rhombohedral Ga2Al2NP3 (11-20) (space group R3m), 3.7 Å film; HISS; calculated smallest direct gap 3.398 eV
tetragonal rubidium uranate (Rb2UO4) (space group I4/mmm), (100) surface plane, 6.5 Å film; DFT (PBEsol); calculated smallest direct gap 0.224 eV
tetragonal Na3AuO2 (100) (space group P42/mnm), 9.7 Å film; hybrid DFT (HSE06); calculated smallest direct gap 2.595 eV
Bi2Te3 (space group R3m), sheet, 2 layers; HISS; calculated smallest direct gap 1.174 eV; hole mass (harmonic mean over directions) 0.605 m_e; vs experiment: bulk Bi2Te3 (R-3m): smallest direct gap = 0.18 eV
monoclinic Tl2HfBr2I4 (space group C2/m); N12-SX; calculated smallest direct gap 3.122 eV; hole mass (harmonic mean over directions) 1.209 m_e
cubic HfNiGe (110) (space group F-43m), 12.3 Å film; hybrid DFT (HSE06); calculated smallest direct gap 0.639 eV
K2NiF4-type C2S (space group I4/mmm); hybrid DFT (HSE06); calculated smallest direct gap 6.952 eV
tetragonal silicon diselenide (SiSe2) (space group P-4m2), isolated sheet, 3 layers; rSCAN; calculated smallest direct gap 1.567 eV